DFT results

Q: What does r2SCAN give for zinc interfacial diffusion at the coincidence-lattice interface of Cu(111) against Si3N4(0001) in its β phase (matched at 9:1 surface cells, rotated by 0°, Si3N4 strained by -0.3% and -0.3%) (remark: this method missed its lab check; an idealized interface; may depend on the cell's width)?
A: The activation energy for migration of the Zn interstitial or interstitialcy along [-101] is 1.85 eV and the activation energy for migration of the Zn interstitial or interstitialcy along [1-21] is 1.85 eV.